DFT results

Q: What does RPBE//rev-vdW-DF2 give for CH3CH2OH* dissociation to CH3CHOH* + H* on Br/Mo(110) with 5.3 Br atoms/nm² (1.12 nm² cell) (remark: the barrier may be too high, as the path starts above the reactants' lowest state; the layer rearranges into a higher form than its reference, and a lower one may exist; any barrier to entering the layer is left out)?
A: The saddle-point energy with respect to the gaseous reactant is 1.33 eV.

Task: estimate the optB88-vdW//rev-vdW-DF2 result for the reaction Al(acac)(CH3)2* → Al(CH3)2* + acac* on Ru(0001) (acac: acetylacetonate) (remark: the same calculation in rev-vdW-DF2 missed its lab check; only an estimate, as no saddle converged; further bonds break past the saddle).
Answer: saddle-point energy with respect to the gaseous reactant -1.04 eV